Calculated properties

According to r2SCAN+D3(BJ)-ATM, Bi substituting for Te (site 4 of 5) in Pt5S2Se3Te5 (space group P3m1) (1 in 15) has a density of states within about 0.4 eV of the Fermi energy of 0.290 states/eV per atom.
At the DFT-PBEsol level, Zr3AuN (space group Pm-3m, No. 221) shows a density of states within about 0.4 eV of the Fermi energy of 0.695 states/eV per atom, a GH of 78.13 GPa, an isotropic Young's modulus in the Voigt–Reuss–Hill (VRH) scheme of 203.8 GPa, a C11 of 322.2 GPa, a C12 of 99.05 GPa and a C44 of 61.35 GPa.
According to r2SCAN+SOC, RuSnPb7 (space group P-6) has a density of states within about 0.4 eV of the Fermi energy of 0.527 states/eV per atom.
According to BLYP, half-Heusler MgPdSb has a density of states within about 0.4 eV of the Fermi energy of 0.403 states/eV per atom.
According to optB88-vdW, La2Pd4GaAs3 (space group C222, No. 21) has a density of states within about 0.4 eV of the Fermi energy of 0.482 states/eV per atom.
At the DFT (r2SCAN) level, V(Bi)^× (site 1 of 2) in Ca8Bi5S (space group I-4, No. 82) (simulation box of 28 atoms) (remark: doubtful: the average over energy may be far from the value at the Fermi level itself, and can even change the other way) shows a density of states within about 0.4 eV of the Fermi energy of 0.105 states/eV per atom.
According to optB86b-vdW, In substituting for Si (10-fold site) in Ta5Si3 (space group Fmmm) (1 in 12) has a density of states within about 0.4 eV of the Fermi energy of 0.348 states/eV per atom.
At the mBEEF level, δ-Al3Ni2 shows a density of states within about 0.4 eV of the Fermi energy of 0.278 states/eV per atom.
According to r2SCAN+SOC, Sr2Pt3AuSi4 (space group P-4m2, No. 115) has a density of states within about 0.4 eV of the Fermi energy of 0.399 states/eV per atom.
At the hybrid DFT (HSE06) level, Pd2Cu13 (space group P-1, No. 2) shows a density of states within about 0.4 eV of the Fermi energy of 0.232 states/eV per atom.
At the DFT (LDA) level, Co2ZnSn4 (space group R-3m, No. 166) shows a density of states within about 0.4 eV of the Fermi energy of 0.578 states/eV per atom.
According to AM05, Pd(Co) in CoSi4 (space group I4/mmm, No. 139) (1 out of 5) has a density of states within about 0.4 eV of the Fermi energy of 0.281 states/eV per atom.